Simulation summary

Compound & Space group & Functional & Result \\
\hline
Ti$_3$V$_3$Au$_2$ & R32, rhombohedral & DFT-r2SCAN & electronic density of states N(E$_F$) with SO coupling 0.49 per eV per atom \\
K$_2$Li$_2$NpO$_4$ & C2/m, monoclinic & r2SCAN+U & net magnetization 0.33 μ_B/atom \\